Calculated properties

the dissociation of adsorbed CH2OH into adsorbed CHOH and H on Mo(110) was studied in rev-vdW-DF2 (remark: not checked against measurements), where its reaction energy relative to isolated adsorbed species, without coadsorbate interactions equals -0.22 eV.

Within r²SCAN+rVV10//rev-vdW-DF2, BH2OC(CH3)(CHC(CH3)(O))(a) → BHOC(CH3)(CHC(CH3)(O))(a) + H(a) on ruthenium(10-11) (remark: not checked against measurements) is found to have a reaction energy relative to isolated adsorbed species, without coadsorbate interactions of -0.48 eV.

The etch step (*O)3Si(CH3) + F(g) → (*O)3Si(CH2•) + HF(g) (F• taking H) on α-cristobalite SiO2(101) with 4.9 single silanols per nm² (1.63 nm² cell) was studied in ωB97M-V//r²SCAN+rVV10 (remark: not checked against measurements), where its net reaction energy including product desorption, relative to the separated reactants equals -1.31 eV, its reaction energy before product desorption, relative to the separated reactants equals -1.84 eV and its E_des of the gaseous product equals 0.54 eV.